{"formula": "(101)-oriented alpha-cristobalite SiO2 with 4.9 Q3 Si-OH surface sites per nm²", "case": "band of the Mo-N stretch of N bonded to two C and Mo (one mode per cell) at the reacting site after the step O-H* + Mo(NtBu)2(NMe2)2 → O-Mo(NtBu)2(NMe2)* + HNMe2, simulation cell of 1.6 nm²", "xc": "rev-vdW-DF2", "remark": "such values missed their lab check in r2SCAN+rVV10; the product may have lower forms", "ν̃_harm [cm^-1]": 569}